When a Ge vacancy defect near the (001) Ge/GeO$_{2}$ interface (2.1 Å into the Ge from interface 1, at a site bonded to 4 Ge) is calculated with HSE (remark: one site in one model; the defect moves or rebonds away from this site; includes a wider rearrangement of the stack; not converged with the cell's size; this method missed its lab check), the vertical CTL (0 → -1) referenced to the Ge VBM is 0.70 eV, the Franck-Condon relaxation energy in charge state -1 after the vertical transition from 0 is 0.45 eV, the vertical CTL (-1 → 0) referenced to the Ge VBM is -0.12 eV, the Franck-Condon relaxation energy in charge state 0 after the vertical transition from -1 is 0.38 eV and the configuration coordinate displacement ΔQ for the 0/-1 transition is 9.0 amu^½ Å.